Simulation summary

1. *CH2CHCH2 + *O → *CH2CCH2 + *OH on Ru(0001): rev-vdW-DF2 (remark: not checked against measurements) reaction energy with each species adsorbed separately 0.62 eV
2. reaction Mo((CH3)3CN)Cl* → Mo((CH3)3CN)* + Cl* on Mo(110): r²SCAN+rVV10//rev-vdW-DF2 (remark: this method puts whole depositions too far uphill; a bond is so stretched that an adsorbate may be little more than its pieces; a ligand is bound by another atom than usual) reaction energy with each species adsorbed separately -0.26 eV